DFT results

r2SCAN ΔSCF on r2SCAN+rVV10 geometries gives a Si atom (bonded to 3 H and N) of intact adsorbed SiH3(NiPr2) on bare, unpassivated (110) RuAl (surface coverage 1.00 nm⁻²) (remark: not checked against measurements; at best metastable, as a reacted form is lower) an initial-state part of the Si 2p3/2 shift (relative to Si bonded to 3 H and N in gaseous SiH3(NiPr2), after adding the adsorbate-free surface's work function) of 1.03 eV.
r2SCAN ΔSCF on r2SCAN+rVV10 geometries predicts that a Si atom (bonded to 4 O) of intact adsorbed Si(OEt)4 on clean Ru(0001) surface (surface coverage 0.99 nm⁻²) (remark: not checked against measurements) has an initial-state part of the Si 2p3/2 shift (relative to Si bonded to 4 O in gaseous Si(OEt)4, after adding the adsorbate-free surface's work function) of 3.00 eV.
r2SCAN ΔSCF on r2SCAN+rVV10 geometries predicts that a Si atom (bonded to 3 C and Cl) of intact adsorbed SiMe3Cl on distorted form of the adsorbate-free c-TaN(100) surface (surface coverage 0.65 nm⁻²) (remark: not checked against measurements; the thin slab distorts; the surface is metastable, as it has a lower form; the slab is probably too thin, so it may be 0.4 eV off; at best metastable, as a reacted form is lower) has an initial-state part of the Si 2p3/2 shift (relative to Si bonded to 3 C and Cl in gaseous SiMe3Cl, after adding the adsorbate-free surface's work function) of 1.13 eV.